Calculated properties

When Cl replacing Ni at the (111) twin boundary in NiSi with the MnP structure (substitutional at the most open Ni site, one solute per 1.14 nm²) is calculated with r²SCAN (remark: not checked against measurements), the E_seg relative to a substitutional site in bulk NiSi (negative if bound) is -1.81 eV.